Computed values

When As2 Pb3 S4 Te2 [No. 166] is calculated with r2SCAN+rVV10, the bulk elastic modulus is 43 GPa.
We ran DFT-r2SCAN on C1 Ti6 [No. 162] and found that its bulk elastic modulus is 132 GPa.
We ran DFT-r2SCAN on Fe1 Pd2 Se2 [No. 72] and found that its bulk elastic modulus is 94 GPa.
When Bi2ZnB2O7 [Pba2] is calculated with DFT-r2SCAN, the bulk elastic modulus is 103 GPa.
When Ba3Lu4O9 [R3] is calculated with DFT-r2SCAN, the bulk elastic modulus is 120 GPa.
We ran r2SCAN+U+rVV10 on Cr1 Mg1 O12 P3 Ti1 [No. 161] and found that its bulk elastic modulus is 145 GPa.
We ran r2SCAN+U on Ca2 Ni3 O8 [No. 12] and found that its bulk elastic modulus is 147 GPa.
We ran r2SCAN+rVV10 on Na2 O4 Sn1 Zn1 [No. 7] and found that its bulk elastic modulus is 69 GPa.